Q: What does r2SCAN+rVV10 give for GeSb3Te6 [P2_1/m, #11]?
A: The elongation of the equilibrium shape is 1.1, the flatness of the equilibrium shape is 1.557, the share of the equilibrium shape on its main form of face is 33 %, the mean surface energy of the equilibrium shape is 0.27 J/m², the formation energy of a 5 nm particle is 0.021 eV per atom and the sphericity of the equilibrium shape is 0.89.

Q: What does r2SCAN+rVV10 give for Cu2SiTe3 [Imm2, #44]?
A: The volume is 25.6 Å³/atom.

Task: estimate the r2SCAN result for AlCu8Si2 [P-3m1, #164].
Answer: volume 12.4 Å³/atom

Q: What does LDA against the same mixture relaxed again give for V5P3N [P6_3/mcm, #193] (compare: mixture)?
A: The energy in LDA above the mixture of its competing phases is 43 meV per atom.

Task: estimate the r2SCAN result for Sb3Te2(01-15) [R-3m, #166].
Answer: surface energy 0.23 J/m2

Task: estimate the r2SCAN+rVV10 result for PtTe [R-3m, #166].
Answer: exfoliation energy without the dispersion term 18.6 meV/Å²

Task: estimate the r2SCAN+rVV10 result for RhCa3Sb2 [Pnma, #62].
Answer: net magnetic moment 0.00 μB/atom

Task: estimate the r2SCAN result for ZrIrZn [Cmcm].
Answer: elongation of the equilibrium shape 1.11, flatness of the equilibrium shape 1.144, share of the equilibrium shape on its main form of face 30 %, mean surface energy of the equilibrium shape 1.85 J/m², formation energy of a 5 nm particle -0.559 eV per atom and sphericity of the equilibrium shape 0.94